Relaxed structures from a DFT study of SiH3SiHSiH3 adsorbed on Si-terminated TaSi2(10-12) precovered with 9.2 Cl per nm²

They can include metastable forms and reference structures, such as a clean host or a free molecule. Learned potentials proposed many of the starting structures, and made any amorphous part.

A slab (Cl14H7Si63Ta27), relaxed in rev-vdW-DF2 with the first 45 atoms held:
111
Lattice="14.3049 0 0 -4.6427 10.6756 0 0 0 27.5" pbc="T T F"
Si 10.787 1.638 6
Si 6.519 2.264 6.038
Si -0.298 5.197 6
Si 9.74 5.822 6.038
Si 2.923 8.755 6
Si -1.344 9.381 6.038
Si 13.721 0.529 6.488
Si 2.636 4.087 6.488
Si 5.857 7.646 6.488
Ta 8.317 0.564 6.88
Si 4.068 1.101 6.86
Ta 11.538 4.123 6.88
Si 7.289 4.66 6.86
Ta 0.454 7.681 6.88
Si 10.509 8.218 6.86
Ta 0.257 3.004 7.31
Ta 3.478 6.563 7.31
Ta 6.698 10.121 7.31
Ta 1.67 0.107 7.74
Ta 4.891 3.665 7.74
Ta 8.112 7.224 7.74
Si 9.069 3.049 7.759
Si -2.015 6.607 7.759
Si 1.205 10.166 7.759
Si 12.182 1.921 8.132
Si 1.098 5.48 8.132
Si 4.319 9.038 8.132
Si 6.761 2.045 8.581
Si 2.493 2.671 8.62
Si 9.981 5.604 8.581
Si 5.714 6.229 8.62
Si -1.103 9.162 8.581
Si 8.935 9.788 8.62
Si 9.695 0.936 9.069
Si -1.389 4.494 9.069
Si 1.831 8.053 9.069
Si 0.042 1.508 9.442
Si 3.263 5.067 9.442
Si 6.483 8.625 9.442
Ta 4.291 0.971 9.461
Ta 7.512 4.53 9.461
Ta 10.733 8.088 9.461
Ta 10.536 3.411 9.891
Ta -0.548 6.97 9.891
Ta 2.672 10.528 9.891
Ta 11.947 0.518 10.302
Si 5.052 3.446 10.315
Ta 0.866 4.072 10.311
Si 8.272 7.018 10.314
Ta 4.088 7.615 10.315
Si -2.762 10.582 10.353
Si 8.187 2.314 10.668
Si 11.351 5.876 10.678
Si 0.315 9.428 10.68
Si 4.912 10.216 11.132
Si 1.698 6.661 11.172
Si 9.114 9.582 11.22
Si 2.704 2.427 11.257
Si 12.8 3.065 11.31
Si 5.891 5.996 11.277
Si -2.2 8.442 11.645
Si 8.894 4.941 11.696
Si 5.671 1.348 11.758
Ta 6.731 8.563 11.928
Ta 0.351 1.433 12.04
Ta 3.465 4.927 12.003
Si -0.863 5.449 12.026
Si 10.369 1.971 12.136
Si 2.467 8.999 12.121
Ta 6.582 3.763 12.389
Ta 9.786 7.364 12.379
Ta 3.417 0.106 12.536
Ta 7.996 0.893 12.785
Ta 11.101 4.452 12.831
Ta 0.012 8.053 12.833
Si 4.459 7.865 12.871
Si 11.942 0.336 12.966
Si -3.704 9.887 13.097
Si 4.254 2.851 13.203
Si 1.156 5.512 13.188
Si 7.417 6.408 13.252
Si 8.816 3.243 13.587
Si 1.365 3.282 13.643
Si -2.231 6.695 13.672
Si 1.276 10.283 13.72
Si 5.226 9.94 13.786
Cl 4.056 6.216 14.197
Si 13.467 1.427 14.359
Cl -1.415 9.218 14.624
Cl 3.583 1.466 14.738
Cl 12.474 3.405 14.744
Cl 9.639 8.677 14.675
Cl 5.851 3.612 14.828
Cl 1.039 6.885 14.917
Cl 9.66 4.615 15.039
Cl 8.478 1.689 15.222
Cl 7.13 6.574 15.331
Cl 1.427 3.463 15.799
Cl -2.163 6.513 15.799
Cl 5.387 9.511 15.834
Cl 1.469 10.112 15.81
Si 13.439 0.712 16.628
H 8.099 10.064 16.631
H -2.369 10.618 16.84
H 10.743 2.312 17.341
Si 1.184 0.41 17.742
Si 12.124 2.198 17.893
H -1.541 3.544 17.959
H 1.607 1.673 18.413
H -3.7 10.039 18.781
H 12.059 1.622 19.272

A slab (Cl14H7Si63Ta27), relaxed in rev-vdW-DF2 with the first 45 atoms held:
111
Lattice="14.3049 0 0 -4.6427 10.6756 0 0 0 27.5" pbc="T T F"
Si 10.787 1.638 6
Si 6.519 2.264 6.038
Si -0.298 5.197 6
Si 9.74 5.822 6.038
Si 2.923 8.755 6
Si -1.344 9.381 6.038
Si 13.721 0.529 6.488
Si 2.636 4.087 6.488
Si 5.857 7.646 6.488
Ta 8.317 0.564 6.88
Si 4.068 1.101 6.86
Ta 11.538 4.123 6.88
Si 7.289 4.66 6.86
Ta 0.454 7.681 6.88
Si 10.509 8.218 6.86
Ta 0.257 3.004 7.31
Ta 3.478 6.563 7.31
Ta 6.698 10.121 7.31
Ta 1.67 0.107 7.74
Ta 4.891 3.665 7.74
Ta 8.112 7.224 7.74
Si 9.069 3.049 7.759
Si -2.015 6.607 7.759
Si 1.205 10.166 7.759
Si 12.182 1.921 8.132
Si 1.098 5.48 8.132
Si 4.319 9.038 8.132
Si 6.761 2.045 8.581
Si 2.493 2.671 8.62
Si 9.981 5.604 8.581
Si 5.714 6.229 8.62
Si -1.103 9.162 8.581
Si 8.935 9.788 8.62
Si 9.695 0.936 9.069
Si -1.389 4.494 9.069
Si 1.831 8.053 9.069
Si 0.042 1.508 9.442
Si 3.263 5.067 9.442
Si 6.483 8.625 9.442
Ta 4.291 0.971 9.461
Ta 7.512 4.53 9.461
Ta 10.733 8.088 9.461
Ta 10.536 3.411 9.891
Ta -0.548 6.97 9.891
Ta 2.672 10.528 9.891
Ta 11.961 0.494 10.323
Si 5.054 3.444 10.305
Ta 0.856 4.078 10.296
Ta 4.089 7.616 10.322
Si -2.787 10.57 10.337
Si 8.282 7.039 10.357
Si 8.15 2.304 10.668
Si 11.361 5.88 10.681
Si 0.308 9.449 10.678
Si 2.691 2.429 11.105
Si 5.896 5.983 11.23
Si 1.703 6.651 11.197
Si 12.813 3.128 11.311
Si 9.175 9.546 11.264
Si 4.91 10.236 11.254
Si 8.873 4.92 11.632
Si 5.691 1.339 11.678
Si -2.256 8.509 11.804
Ta 6.716 8.501 11.944
Ta 0.343 1.435 12.046
Ta 3.469 4.877 11.964
Si -0.818 5.466 12.038
Si 10.221 2.023 12.143
Si 2.452 9.023 12.128
Ta 6.551 3.759 12.401
Ta 3.39 0.216 12.453
Ta 9.739 7.257 12.563
Ta 11.1 4.548 12.84
Ta 0.087 8.033 12.774
Ta 7.912 0.935 12.869
Si 12.151 0.976 12.871
Si 4.438 7.747 12.869
Si 4.136 2.655 13.131
Si 1.171 5.356 13.189
Si 7.275 6.317 13.322
Si -3.628 10.04 13.307
Si -2.111 6.808 13.598
Si 1.782 3.142 13.652
Si 8.864 3.303 13.653
Si 1.087 10.321 13.729
Si 4.455 9.726 14.088
Cl 4.052 6.04 14.17
Cl 6.862 9.781 14.194
Si -0.659 1.962 14.337
Cl 9.749 5.624 14.722
Cl 9.615 8.726 14.702
H 7.524 1.096 14.835
Cl 5.499 3.246 14.774
Cl 1.141 6.92 14.836
Cl 12.507 3.734 14.938
Cl -2.066 10.464 14.881
Cl 6.883 6.613 15.403
Si 8.533 2.121 15.589
Cl -1.934 7.156 15.667
Cl 2.077 3.271 15.772
Cl 0.956 10.206 15.843
Cl 4.233 9.026 16.057
Cl -0.449 1.087 16.194
H 11.202 0.342 16.521
Si 10.183 1.278 17.045
H 6.654 4.37 17.136
Si 7.191 3.001 17.346
H 10.847 2.528 17.528
H 6.1 2.041 17.675
H 9.458 0.651 18.189
H 8.155 3.048 18.492

A slab (Cl14H7Si63Ta27), relaxed in rev-vdW-DF2 with the first 45 atoms held:
111
Lattice="14.3049 0 0 -4.6427 10.6756 0 0 0 27.5" pbc="T T F"
Si 10.787 1.638 6
Si 6.519 2.264 6.038
Si -0.298 5.197 6
Si 9.74 5.822 6.038
Si 2.923 8.755 6
Si -1.344 9.381 6.038
Si 13.721 0.529 6.488
Si 2.636 4.087 6.488
Si 5.857 7.646 6.488
Ta 8.317 0.564 6.88
Si 4.068 1.101 6.86
Ta 11.538 4.123 6.88
Si 7.289 4.66 6.86
Ta 0.454 7.681 6.88
Si 10.509 8.218 6.86
Ta 0.257 3.004 7.31
Ta 3.478 6.563 7.31
Ta 6.698 10.121 7.31
Ta 1.67 0.107 7.74
Ta 4.891 3.665 7.74
Ta 8.112 7.224 7.74
Si 9.069 3.049 7.759
Si -2.015 6.607 7.759
Si 1.205 10.166 7.759
Si 12.182 1.921 8.132
Si 1.098 5.48 8.132
Si 4.319 9.038 8.132
Si 6.761 2.045 8.581
Si 2.493 2.671 8.62
Si 9.981 5.604 8.581
Si 5.714 6.229 8.62
Si -1.103 9.162 8.581
Si 8.935 9.788 8.62
Si 9.695 0.936 9.069
Si -1.389 4.494 9.069
Si 1.831 8.053 9.069
Si 0.042 1.508 9.442
Si 3.263 5.067 9.442
Si 6.483 8.625 9.442
Ta 4.291 0.971 9.461
Ta 7.512 4.53 9.461
Ta 10.733 8.088 9.461
Ta 10.536 3.411 9.891
Ta -0.548 6.97 9.891
Ta 2.672 10.528 9.891
Ta 11.948 0.52 10.291
Si 5.051 3.441 10.309
Ta 0.865 4.074 10.317
Si 8.268 7.019 10.307
Ta 4.091 7.639 10.341
Si -2.764 10.571 10.338
Si 8.182 2.301 10.691
Si 11.35 5.874 10.676
Si 0.311 9.425 10.676
Si 2.729 2.425 11.215
Si 1.715 6.696 11.177
Si 9.125 9.575 11.192
Si 4.908 10.229 11.161
Si 12.806 3.077 11.309
Si 5.881 6.008 11.277
Si -2.215 8.44 11.634
Si 8.885 4.945 11.691
Si 5.706 1.308 11.808
Ta 6.745 8.564 11.919
Ta 0.375 1.445 12.021
Ta 3.459 4.927 12.009
Si -0.88 5.474 12.041
Si 10.414 1.948 12.129
Si 2.416 9.045 12.153
Ta 6.547 3.768 12.376
Ta 9.772 7.36 12.378
Ta 3.399 0.125 12.505
Ta 11.097 4.44 12.827
Ta -0.024 8.066 12.843
Si 12.045 0.349 12.901
Ta 8.044 0.86 12.908
Si 4.456 8.015 12.948
Si -3.727 9.882 13.094
Si 4.247 2.828 13.187
Si 1.158 5.583 13.173
Si 7.405 6.399 13.247
Si 8.807 3.232 13.434
Si 1.507 3.335 13.543
Si -2.284 6.688 13.686
Si 1.197 10.286 13.816
Si 5.433 10.009 13.855
Cl 4.056 6.243 14.166
Si 13.493 1.599 14.251
Cl 9.561 8.686 14.639
Cl -1.549 9.235 14.573
Cl 3.483 1.462 14.719
Cl 12.509 3.448 14.806
Cl 5.829 3.584 14.828
Cl 0.993 6.923 14.937
Cl 9.596 4.311 15.076
Cl 7.167 6.497 15.333
Cl 8.195 1.217 15.359
Cl 1.541 3.657 15.683
Cl -2.237 6.525 15.811
Cl 6.057 9.762 15.834
Cl 13.856 0.885 16.153
H 3.714 8.029 16.304
Si 1.227 10.149 16.267
H 0.007 9.343 16.605
Si 2.907 8.83 17.264
H 4.412 2.155 17.409
Si 5.61 1.316 17.715
H 6.815 2.187 17.805
H 3.814 9.684 18.085
H 2.179 7.882 18.164
H 5.386 0.665 19.046

A slab (Cl14H7Si63Ta27), relaxed in rev-vdW-DF2 with the first 45 atoms held:
111
Lattice="14.3049 0 0 -4.6427 10.6756 0 0 0 27.5" pbc="T T F"
Si 10.787 1.638 6
Si 6.519 2.264 6.038
Si -0.298 5.197 6
Si 9.74 5.822 6.038
Si 2.923 8.755 6
Si -1.344 9.381 6.038
Si 13.721 0.529 6.488
Si 2.636 4.087 6.488
Si 5.857 7.646 6.488
Ta 8.317 0.564 6.88
Si 4.068 1.101 6.86
Ta 11.538 4.123 6.88
Si 7.289 4.66 6.86
Ta 0.454 7.681 6.88
Si 10.509 8.218 6.86
Ta 0.257 3.004 7.31
Ta 3.478 6.563 7.31
Ta 6.698 10.121 7.31
Ta 1.67 0.107 7.74
Ta 4.891 3.665 7.74
Ta 8.112 7.224 7.74
Si 9.069 3.049 7.759
Si -2.015 6.607 7.759
Si 1.205 10.166 7.759
Si 12.182 1.921 8.132
Si 1.098 5.48 8.132
Si 4.319 9.038 8.132
Si 6.761 2.045 8.581
Si 2.493 2.671 8.62
Si 9.981 5.604 8.581
Si 5.714 6.229 8.62
Si -1.103 9.162 8.581
Si 8.935 9.788 8.62
Si 9.695 0.936 9.069
Si -1.389 4.494 9.069
Si 1.831 8.053 9.069
Si 0.042 1.508 9.442
Si 3.263 5.067 9.442
Si 6.483 8.625 9.442
Ta 4.291 0.971 9.461
Ta 7.512 4.53 9.461
Ta 10.733 8.088 9.461
Ta 10.536 3.411 9.891
Ta -0.548 6.97 9.891
Ta 2.672 10.528 9.891
Ta 11.938 0.521 10.327
Si 5.059 3.441 10.301
Ta 0.851 4.063 10.291
Si 8.268 7.043 10.299
Ta 4.084 7.632 10.347
Si -2.792 10.571 10.327
Si 8.193 2.279 10.716
Si 11.354 5.883 10.669
Si 0.315 9.447 10.694
Si 2.712 2.441 11.112
Si 1.702 6.658 11.214
Si 9.148 9.629 11.226
Si 4.891 10.181 11.184
Si 12.784 3.041 11.33
Si 5.856 5.988 11.265
Si 5.736 1.322 11.743
Si 8.9 4.947 11.662
Si -2.214 8.514 11.757
Ta 6.762 8.55 11.919
Ta 0.386 1.433 11.985
Ta 3.467 4.88 11.98
Si -0.865 5.464 12.034
Si 10.348 2.064 12.147
Si 2.467 9.025 12.142
Ta 3.379 0.23 12.427
Ta 6.549 3.76 12.388
Ta 9.745 7.372 12.364
Ta 11.101 4.506 12.845
Ta 0.062 8.013 12.815
Ta 8.046 0.82 12.909
Si 4.508 7.991 13.004
Si 1.145 5.284 13.144
Si 11.351 0.213 13.155
Si 4.168 2.682 13.183
Si 7.362 6.327 13.21
Si -3.708 9.953 13.232
Si 8.77 3.311 13.615
Si -2.245 6.795 13.628
Si 1.783 3.006 13.678
Si 1.073 10.379 13.737
Si 13.217 1.487 14.11
Cl 4.005 6.144 14.121
Cl 9.4 8.616 14.582
Cl 12.563 3.528 14.741
Si 4.481 9.698 14.672
Cl 5.572 3.381 14.772
Cl -2.155 10.229 14.79
Cl 0.951 6.765 14.852
Cl 9.708 4.704 15.047
Cl 8.385 1.84 15.303
Cl 7.019 6.445 15.291
Cl 5.31 0.267 15.737
Cl -2.196 6.986 15.729
Cl 1.99 3.216 15.775
Cl 2.99 8.915 16.012
H 7.443 9.468 15.966
Cl 13.775 0.953 16.057
Si 6.054 9.642 16.459
H 10.941 2.177 17.026
H 4.872 6.735 17.379
Si 10.571 0.93 17.756
Si 5.503 7.938 17.994
H 9.184 1.065 18.295
H 6.774 7.526 18.67
H 11.513 0.741 18.903
H 4.582 8.506 19.023

A slab (Cl14H7Si63Ta27), relaxed in rev-vdW-DF2 with the first 45 atoms held:
111
Lattice="14.3049 0 0 -4.6427 10.6756 0 0 0 27.5" pbc="T T F"
Si 10.787 1.638 6
Si 6.519 2.264 6.038
Si -0.298 5.197 6
Si 9.74 5.822 6.038
Si 2.923 8.755 6
Si -1.344 9.381 6.038
Si 13.721 0.529 6.488
Si 2.636 4.087 6.488
Si 5.857 7.646 6.488
Ta 8.317 0.564 6.88
Si 4.068 1.101 6.86
Ta 11.538 4.123 6.88
Si 7.289 4.66 6.86
Ta 0.454 7.681 6.88
Si 10.509 8.218 6.86
Ta 0.257 3.004 7.31
Ta 3.478 6.563 7.31
Ta 6.698 10.121 7.31
Ta 1.67 0.107 7.74
Ta 4.891 3.665 7.74
Ta 8.112 7.224 7.74
Si 9.069 3.049 7.759
Si -2.015 6.607 7.759
Si 1.205 10.166 7.759
Si 12.182 1.921 8.132
Si 1.098 5.48 8.132
Si 4.319 9.038 8.132
Si 6.761 2.045 8.581
Si 2.493 2.671 8.62
Si 9.981 5.604 8.581
Si 5.714 6.229 8.62
Si -1.103 9.162 8.581
Si 8.935 9.788 8.62
Si 9.695 0.936 9.069
Si -1.389 4.494 9.069
Si 1.831 8.053 9.069
Si 0.042 1.508 9.442
Si 3.263 5.067 9.442
Si 6.483 8.625 9.442
Ta 4.291 0.971 9.461
Ta 7.512 4.53 9.461
Ta 10.733 8.088 9.461
Ta 10.536 3.411 9.891
Ta -0.548 6.97 9.891
Ta 2.672 10.528 9.891
Ta 11.943 0.513 10.304
Si 5.06 3.439 10.321
Ta 0.856 4.062 10.272
Si 8.279 7.006 10.333
Ta 4.097 7.62 10.324
Si -2.788 10.583 10.328
Si 8.181 2.31 10.717
Si 11.354 5.873 10.666
Si 0.292 9.442 10.674
Si 2.698 2.446 11.144
Si 1.71 6.627 11.198
Si 9.177 9.579 11.215
Si 4.912 10.213 11.153
Si 12.795 3.081 11.326
Si 5.881 5.974 11.271
Si 5.711 1.333 11.717
Si 8.854 4.897 11.656
Si -2.265 8.516 11.788
Ta 6.758 8.552 11.932
Ta 0.345 1.439 12.012
Ta 3.486 4.878 11.983
Si -0.833 5.43 12.024
Si 2.431 9.022 12.118
Si 10.337 1.989 12.175
Ta 3.375 0.211 12.433
Ta 6.566 3.727 12.444
Ta 9.699 7.315 12.524
Ta 11.073 4.54 12.811
Ta 0.061 7.976 12.752
Si 12.007 0.409 12.903
Ta 7.978 0.801 12.911
Si 4.457 7.989 12.912
Si 4.118 2.665 13.223
Si 1.167 5.203 13.166
Si 7.291 6.31 13.306
Si -3.696 10.016 13.275
Si -2.149 6.806 13.557
Si 8.837 3.201 13.745
Si 0.97 10.23 13.689
Si 1.723 3.008 13.847
Si 5.415 9.998 13.843
Cl 4.033 6.219 14.114
Si 13.424 1.762 14.216
Cl 9.777 5.788 14.571
Cl 9.325 8.85 14.637
Cl 5.601 3.215 14.824
Cl 12.35 3.577 14.84
Cl 1.074 6.777 14.788
Cl -2.188 10.43 14.848
Cl 7.841 0.648 15.271
Cl 6.88 6.436 15.383
Cl -1.998 7.246 15.606
Cl 0.716 9.801 15.748
Cl 5.91 9.686 15.846
Cl 9.107 3.257 15.855
H 3.081 4.56 16.062
Cl 13.729 1.075 16.155
Si 2.076 3.45 16.194
H -0.658 5.124 16.956
H 4.475 1.481 17.116
Si 3.122 1.876 17.594
Si 0.423 4.349 17.62
H 2.275 0.667 17.804
H -0.177 3.255 18.438
H 1.191 5.259 18.525
H 3.259 2.593 18.901

A slab (Cl14Si60Ta27), relaxed in rev-vdW-DF2 with the first 45 atoms held:
101
Lattice="14.3049 0 0 -4.6427 10.6756 0 0 0 27.5" pbc="T T F"
Si 10.787 1.638 6
Si 6.519 2.264 6.038
Si -0.298 5.197 6
Si 9.74 5.822 6.038
Si 2.923 8.755 6
Si -1.344 9.381 6.038
Si 13.721 0.529 6.488
Si 2.636 4.087 6.488
Si 5.857 7.646 6.488
Ta 8.317 0.564 6.88
Si 4.068 1.101 6.86
Ta 11.538 4.123 6.88
Si 7.289 4.66 6.86
Ta 0.454 7.681 6.88
Si 10.509 8.218 6.86
Ta 0.257 3.004 7.31
Ta 3.478 6.563 7.31
Ta 6.698 10.121 7.31
Ta 1.67 0.107 7.74
Ta 4.891 3.665 7.74
Ta 8.112 7.224 7.74
Si 9.069 3.049 7.759
Si -2.015 6.607 7.759
Si 1.205 10.166 7.759
Si 12.182 1.921 8.132
Si 1.098 5.48 8.132
Si 4.319 9.038 8.132
Si 6.761 2.045 8.581
Si 2.493 2.671 8.62
Si 9.981 5.604 8.581
Si 5.714 6.229 8.62
Si -1.103 9.162 8.581
Si 8.935 9.788 8.62
Si 9.695 0.936 9.069
Si -1.389 4.494 9.069
Si 1.831 8.053 9.069
Si 0.042 1.508 9.442
Si 3.263 5.067 9.442
Si 6.483 8.625 9.442
Ta 4.291 0.971 9.461
Ta 7.512 4.53 9.461
Ta 10.733 8.088 9.461
Ta 10.536 3.411 9.891
Ta -0.548 6.97 9.891
Ta 2.672 10.528 9.891
Ta 11.962 0.522 10.292
Si 5.033 3.453 10.324
Ta 0.859 4.09 10.296
Si 8.268 7.011 10.312
Ta 4.095 7.631 10.31
Si -2.776 10.59 10.352
Si 8.18 2.311 10.672
Si 11.371 5.87 10.677
Si 0.306 9.442 10.689
Si 4.922 10.229 11.127
Si 1.68 6.665 11.224
Si 9.121 9.55 11.193
Si 2.622 2.459 11.301
Si 12.799 3.093 11.266
Si 5.904 6.018 11.27
Si -2.179 8.442 11.625
Si 8.899 4.92 11.69
Si 5.64 1.378 11.798
Ta 6.743 8.566 11.925
Ta 0.228 1.356 12.033
Ta 3.482 4.968 11.967
Si -0.801 5.465 12.049
Si 2.446 9.02 12.136
Si 10.367 1.96 12.169
Ta 6.579 3.77 12.38
Ta 9.791 7.338 12.38
Ta 3.364 0.154 12.54
Ta 7.99 0.876 12.782
Ta 11.111 4.453 12.831
Ta 0.009 8.06 12.832
Si 12.057 0.388 12.911
Si 4.462 7.966 12.894
Si -3.698 9.83 13.102
Si 4.199 2.891 13.215
Si 1.208 4.937 13.187
Si 7.401 6.389 13.241
Si 8.802 3.222 13.591
Si -2.206 6.704 13.67
Si 1.21 10.324 13.711
Si 5.356 10.057 13.782
Cl 4.022 6.275 14.141
Si 0.23 3.079 14.316
Si 13.729 0.721 14.57
Cl -1.441 9.28 14.633
Cl 3.154 1.643 14.688
Cl 9.608 8.52 14.682
Cl 5.748 3.477 14.815
Cl 12.423 3.465 14.823
Cl 0.987 6.726 14.78
Cl 9.666 4.613 15.03
Cl 8.457 1.694 15.237
Cl 7.069 6.497 15.316
Cl -2.174 6.567 15.792
Cl 5.667 9.655 15.816
Cl 1.356 10.247 15.802
Cl 0.907 3.307 16.294
